Calculated properties

| Formula | Symmetry | Method | Magnetic moment [μB per atom] |
|---|---|---|---|
| (NH4)2Mn(SO4)F3 | P21/c | r²SCAN+U+rVV10 | 0.00 |
| Br₄Tl₂V | Pbam | r²SCAN+U+rVV10 | 0.43 |
| HgIrTi₆ | Pm3̄ | r²SCAN | 0.00 |
| Mn₂NNi | P6₃/mmc | r²SCAN | 0.00 |
| B₄Mn₃O₁₂Sr | C2 | r²SCAN+U | 0.55 |
| 1T''-vanadium(IV) telluride | - | r²SCAN+rVV10 | 0.50 |
| CoGa₅Gd | P4/mmm | r²SCAN | 0.00 |
| NiPS₄ | C2/m | r²SCAN+rVV10 | 0.17 |
| Mn5Co6Ge | Immm | r²SCAN | 1.75 |
| Ta₅Te₈ | C2/m | r²SCAN+rVV10 | 0.11 |
| Br₅ClCs₂Re | I4mm | r²SCAN+rVV10 | 0.00 |
| CoNiRh | P21/m | r²SCAN | 1.22 |